Calculated properties

r2SCAN ΔSCF on r2SCAN+rVV10 geometries predicts that a surface Zr atom (bonded to 6 O, and to C of the adsorbate; 1.2 Å below the adsorbate-free surface's top heavy atom) beside the adsorbed product of the step O-Zr(NMe2)3* → O-Zr(NMe2)(NMeCH2)* + HNMe2 (earlier: Zr(NMe2)4 binds at O-H and loses NMe2 as HNMe2) on monoclinic ZrO2(-111) hydroxylated to 4.5 bridged OH groups/nm² (coverage 0.75 per nm²) (remark: its lab check passed, but had no case like this; the product may have lower forms; less sure for a transition metal in a compound) has a Zr 3d5/2 chemical shift referenced to the substrate's own Zr 3d5/2 line of -0.01 eV, a Zr 3d5/2 initial-state shift vs. the substrate line of 0.09 eV and a final-state component of the Zr 3d5/2 CLS (referenced to the substrate line) of -0.10 eV.

HSE06 ΔSCF on r2SCAN+rVV10 geometries predicts that a Zr atom (in C6H18N3Zr; bonded to 3 N, and to 3 O of the surface) of the adsorbed product of the step O-H* + Zr(NMe2)4 → O-Zr(NMe2)3* + HNMe2 on hydroxylated anatase TiO2(001), with 4.7 terminal OH per nm² (coverage 0.78 per nm²) (remark: not checked against measurements; the real surface's full reconstruction is left out; the product may have lower forms; less sure for a transition metal in a compound) has a core-level binding-energy shift of Zr 3d5/2 with respect to Zr bonded to 4 N in Zr(NMe2)4 vapor of 1.47 eV.